DFT results

| formula | space group | case | functional | energy relative to the unstrained cell [meV/atom] | uniaxial stress, positive in tension [GPa] |
|---|---|---|---|---|---|
| Ru$_3$Co$_3$Ni | R3m | under uniaxial strain of +3% in the [0001] direction | MACE-MPA-0 (machine-learned potential) | 11.78 | 9.866 |